Computed values

Within rev-vdW-DF2, the band of the O-C stretch of CH3 bonded to O (one mode per cell) at the reacting site after the step O-H* + SiMe3(OMe) → O-SiMe2(OMe)* + CH4 on amorphous SiO2 with 4.1 OH/nm² (slab model with a cell area of 1.5 nm²) (remark: such values missed their lab check in r2SCAN+rVV10; one small patch, and a learned potential made the glass; the product may have lower forms) is found to have a harmonic normal-mode frequency of 1023 cm⁻¹.
an antiparallel bilayer of CdI2-type ZnBr2 on ZrS2 sliding from AbC AcB to AbC BaC stacking (sites labeled bottom to top, uppercase for anions and lowercase for cations, strained to the same lattice parameter) was studied in optB86b-vdW (remark: not checked against measurements), where its a-axis lattice constant equals 3.684 Å, its change in the electrostatic potential jump, upper minus lower vacuum equals -46.6 mV and its switchable 2D sheet polarization (half the size of the change in dipole per area normal to the plane) equals 0.206 pC/m.
Within DFT-r2SCAN, Zr-site Cu in monoclinic zirconium oxide (P21/c, no. 14) (overall spin moment 1 μB when the defect charge is -2, 0 μB when it is -3) (remark: such barriers missed their lab check, and real ones can be far lower) is found to have a classical e⁻ capture barrier (CCD curve crossing, q_initial = -2) of 0.00 eV and a ΔEb for e⁻ capture (Marcus), initial charge state -2 of 0.00 eV.
Au on Ge's site in diamond-cubic Ge (Fd-3m) (at the measured lattice, charge -2, spin 1/2, about Cs symmetry, nucleus: Ge with 3 Ge at 2.43 to 2.46 Å and 1 Au at 2.45 Å, with the most spin) was studied in DD-PBE0 on HSE06 geometries (remark: sensitive to the k-mesh), where its atomic spin population (Voronoi partitioning) equals 0.165 electrons.
Within LAK with a full core hole on r²SCAN geometries, an O atom (neighbours Ga at 1.80 Å (which has 4 O), Zn at 1.93 Å (4 O), In at 2.25 Å (6 O)) in amorphous InGaZnO4 (cooled at 270 K/ps) (defect-free, quenched sample 4, 1 eV broadening, energy scale calibrated to ZnO's measured peak) (remark: not checked against measurements; a learned potential made the glass) is found to have an O K-edge absorption cross section at the 1st of 2 peaks of 0.89 Mb and a maximum cross-section σ_max of O K-edge absorption peak 2 of 2 of 0.77 Mb.
In-site Au in InP (indium(III) phosphide) (charge state +1, total spin 3/2, approximate point group Td (-43m)) was studied in DD-PBE0 on HSE06 geometries (remark: the ground state is unsure), where its sum of Au atomic spin populations equals 0.44 electrons, its sum of In atomic spin populations equals 0.25 electrons and its sum of P atomic spin populations equals 2.31 electrons.
Within DD-r²SCAN + one-dimensional multiphonon theory with HSE06 coupling, Mg on Si's site next to interstitial F in 4H-SiC (P63mc) (on the quasi-cubic site of Si, net spin 1 μB at charge 0 and 0 μB at charge -1) (remark: the carrier changes its orbital on the way; one vibration describes it poorly; from an extrapolated curve; other routes probably dominate; such values missed their lab check badly, and real capture can be far faster) is found to have a direct NMP hole capture cross section, 300 K, charge state -1 of 8.8e-17 cm².
Within DFT-HSE06, V_Si near the SiO2/Si(001) interface, model 3 (on the Si side, 3.4 Å from interface 1, site with 4 Si nearest neighbors, Fermi level at the Si valence band maximum, Si reservoir) (remark: one site in one model; includes a wider rearrangement of the stack; not checked against measurements) is found to have a formation energy of the defect with charge q = -1 of 4.43 eV and a formation energy of the defect with charge q = -2 of 5.73 eV.
Within binary-encounter-Bethe (BEB) theory on G0W0 levels//ωB97X-D3(BJ), gaseous Fe(C4H6) (name: (butadiene)iron) (remark: not checked against measurements) is found to have a total electron ionization (EI) cross-section maximum of 15.1 Å² and an electron impact energy at maximum σ_ion of 77 eV.
Si2Cl6* → SiCl2SiCl3* + Cl* on Si-terminated PtSi(011) (b < a < c) with 17.7 Pt nm⁻² preadsorbed (periodic surface cell of 1.58 square nanometres) was studied in optB88-vdW//rev-vdW-DF2 (remark: the same calculation in rev-vdW-DF2 missed its lab check on clean surfaces' barriers; it binds differently on the clean surface), where its TS energy shift, covered minus clean surface, gas-referenced equals -0.57 eV.
Within BEEF-vdW on rescaled rev-vdW-DF2 geometries, atomic chlorine adsorbed on the Al–Ru-terminated (110) surface of RuAl (lowest-energy site at a coverage of 1.3 Cl/nm²) (remark: the same calculation in rev-vdW-DF2 missed its lab check on pure metals) is found to have a Cl adsorption energy relative to gas-phase HCl − ½ H2, negative when exothermic of -1.24 eV.
Within B2GP-PLYP-D3(BJ)//ωB97X-D3(BJ), the gas-phase dissociative ionization e⁻ + CrCp(CO)(NO) → CrCp(NO) + CO⁺ + 2 e⁻ (remark: not checked against measurements; a ground state's spin is unsure; spin-contaminated) is found to have a thermochemical reaction threshold ΔE(0 K) of 15.27 eV.
Within ωB97M-V/C-PCM//B3LYP-D4, Si-N bond breaking by HF2⁻(aq) in SiCN modeled as a SiF3-NHSi(CH3)3 cluster (extra explicit waters: 3, etchant: 1 M, mechanism: associative) (remark: this method missed its lab check; in ωB97M-V/SMD it lies below a neighboring minimum, so is no barrier from that side) is found to have a relative Gibbs energy of TS1 (Si-F bond forming and H transfer, 25 °C, separated reactants taken as zero) of 35.4 kJ mol⁻¹.
Within ωB97M-V//ωB97X-D3(BJ), the gas-phase oxidative addition Ru(Me-amd)2(CO) + CH3OH → RuH(Me-amd)2(CH3O)(CO) (Me-amd: N,N'-dimethylacetamidinate) (remark: this method missed its lab check on transition metals' reaction enthalpies; the path may end in a higher isomer of the product) is found to have a H(products) − H(reactants) at 298 K of 27.1 kJ mol⁻¹, a ΔG of reaction at 100 °C and 1 bar of 100.2 kJ mol⁻¹, a ΔG of reaction at 200 °C and 1 bar of 118.4 kJ mol⁻¹, a ΔG of reaction at 300 °C and 1 bar of 136.1 kJ mol⁻¹ and a ΔG of reaction at 400 °C and 1 bar of 153.4 kJ mol⁻¹.
Within r²SCAN+rVV10//rev-vdW-DF2, the splitting of surface-bound Ti(CH3)Cl3 into surface-bound Ti(CH3)Cl2 and one chlorine adatom on the Si termination of C54-TiSi2(111) precovered with CH3 at an areal density of 8.8 nm⁻² (periodic surface cell of 1.36 square nanometres) (remark: the same calculation in rev-vdW-DF2 missed its lab check on clean surfaces' barriers; the barrier may be too high, as the path starts above the reactants' lowest state; the surface itself rearranges; the layer rearranges into a higher form than its reference, and a lower one may exist; may include a further rebuilding of the surface) is found to have a TS energy vs. gas-phase reactant of 1.55 eV.
Within G0W0@ωB97X-D3(BJ)//ωB97X-D3(BJ), gaseous InH2Me (name: dihydrido(methyl)indium) (remark: not checked against measurements) is found to have an ionization energy of occupied level 2, counted from the highest, degenerate levels grouped of 10.4 eV, an ionization energy of occupied level 3, counted from the highest, degenerate levels grouped of 14.0 eV, an ionization energy of occupied level 4, counted from the highest, degenerate levels grouped of 14.1 eV, an ionization energy of occupied level 5, counted from the highest, degenerate levels grouped of 21.8 eV, an ionization energy of occupied level 6, counted from the highest, degenerate levels grouped of 24.3 eV and an ionization energy of occupied level 7, counted from the highest, degenerate levels grouped of 24.7 eV.